Crystal	Space group	Case	Functional	Remark	Result	lab value
C2H4N2Se2	P2_1/c	-	DD-r2SCANH	-	calculated lowest direct band-gap energy E_dir 3.652 eV	-
palladium(II) sulfide	P6_3/mmc	-	GGA-PBEsol	-	electronic density of states near the Fermi level (within about 0.2 eV) 0.499 states/eV per atom	-
Ga1 Hg1 Ir2	Pm-3m	-	PET-OMAD-S (machine-learned potential)	-	V/N 15.2 Å³ per atom	-
Co1 Ni5 Pd1 Pt1	P4/mmm	-	rSCAN	-	electronic density of states near the Fermi level (within about 0.2 eV) 1.012 states/eV per atom; spin polarisation in the vicinity of the Fermi level -69.90 %; maximum local spin moment 2.191 μ_B	-
Ti5CoSi2	P-4m2	-	LAK	-	electronic density of states near the Fermi level (within about 0.2 eV) 1.171 states/eV per atom	-
Th3P4-type hafnium(IV) nitride	-	uniaxially strained by -2.4% along [111]	HISS	-	calculated bandgap energy 2.44 eV	unstrained Hf3N4 (cubic (c-Hf3N4), I-43d): band gap 1.8 eV
C5H10N2Te2	C2/c	-	r2SCAN+D3(BJ)	-	d_min(Te–first shell) 2.239 angstrom; maximum distance from Te to its first-shell neighbors 2.251 angstrom	-
In1 S1 Sc2	R3m	-	r2SCAN+rVV10	doubtful: it includes the strain energy of another functional's geometry	formation energy per atom -1.34 eV/atom	-